formula & space group & system & functional & theoretical band gap [eV] & measured \\
\hline
hexagonal NbZrSiC & P-6m2, #187 & with the lattice vectors of ZrNbAlC & hybrid DFT (HSE06) & 0.00 & - \\
tetragonal TiSiO4 & I-4m2, #119 & - & MS-PBEl & 2.45 & - \\
trigonal CrMgTeO6 & P312, #149 & - & mBEEF & 0.00 & - \\
monoclinic ordered Sc0.5In0.25Ga0.25N & P2/m, #10 & biaxial ε_∥ = +2.4%, (001) plane & mBJ & 2.33 & - \\
monoclinic Nb3C2 & C2/m, #12 & - & HISS+SOC & 0.00 & - \\
tetragonal ordered IrCo2Al0.5Ga2.5 & I4/mmm, #139 & - & HSE03 & 0.00 & - \\
orthorhombic ordered K0.5Li0.5CuBr2 & I222, #23 & +1% uniaxial strain parallel to [010] & GLLB-SC & 4.37 & - \\
orthorhombic AuKS2 & Pmmm, #47 & - & hybrid DFT (HSE06) & 1.22 & - \\
AlN & - & [0001]–[1-100] shear strain: +1.5% & DFT (LDA) & 4.28 & unstrained AlN (wurtzite, P63mc): band gap 5.9 eV (300 K) \\
orthorhombic PbGe5 & Imm2, #44 & - & WC & 0.00 & - \\
BaSr3O4 & Cmmm & - & DD-r²SCANH & 5.37 & - \\
rhombohedral AlAuS2 & R-3m, #166 & biaxial ε_∥ = -1%, (0001) plane & PBEsol+D3(BJ) & 1.44 & - \\